{"formula": "ordered Ge2.5Si0.5N4", "sg": "R-3m, no. 166", "xc": "PET-MAD-S 1.6 (machine-learned potential)", "remark": "without LO-TO splitting", "highest-frequency Γ mode without LO–TO splitting [cm^-1]": 871}
{"formula": "W2RhAl", "sg": "I4/mmm, no. 139", "case": "in the W2RhCo lattice", "xc": "PBEsol", "phonon-limited basal-plane resistivity at 300 K [uOhm cm]": 25.37, "phonon-limited electrical resistivity ρ_c at 300 K [uOhm cm]": 53.97, "electron-phonon coupling strength λ": 0.707, "electron mean free path at 300 K [nm]": 3.404}
{"formula": "BeHg4Se5", "sg": "I-4, no. 82", "case": "(001) in-plane biaxial strain of -1%", "xc": "PBE0", "theoretical smallest valence-to-conduction band gap at the same k-point [eV]": 1.154}
{"formula": "GaNbO4", "sg": "Cmcm, no. 63", "xc": "HSE06", "theoretical smallest valence-to-conduction band gap at the same k-point [eV]": 5.514}
{"formula": "TaPd2Cu", "sg": "I4/mmm, no. 139", "xc": "r²SCAN+SOC", "average DOS within approximately ±0.2 eV of the Fermi level [states/eV per atom]": 0.471, "average Fermi velocity [10⁵ m/s]": 2.641}
{"formula": "CsSnH2Br", "sg": "Cm", "xc": "PET-MAD-S 1.6 (machine-learned potential)", "ΔH_f [eV per atom]": -0.57}
{"formula": "ordered Ba0.5Sr0.5CuSF", "sg": "P4mm, no. 99", "xc": "PBEsol", "electron band mass [m₀]": 0.52}
{"formula": "In3Al2NAs4", "sg": "R3m, no. 160", "xc": "PET-MAD-S 1.6 (machine-learned potential)", "min. optical phonon freq. at Γ (imag. as negative) [cm^-1]": 34.12}